Within WC, Co7 Pt1 (space group Fm$\bar{3}$m) is found to have a net magnetic moment μ of 1.50 Bohr magnetons per atom.
Within MACE-MPA-0 (machine-learned potential), Fe1 Ga1 Zr4 (space group P4/mcc) is found to have a ΔE$_{f}$ of -0.30 eV per atom.